DFT results

1. Ge₂SnSiO₈ (Imm2, No. 44): MACE-MPA-0 (machine-learned potential) E_form -2.0 eV/atom
2. WSnS₃Se (Imm2, No. 44): PBEsol E_form -0.5 eV/atom
3. Na5AuCl4 (C2/m): SCAN (remark: doubtful: it includes the strain energy of another functional's geometry) E_form -1.7 eV/atom
4. La4Cu2O (I4/mmm): r2SCAN E_form -0.9 eV/atom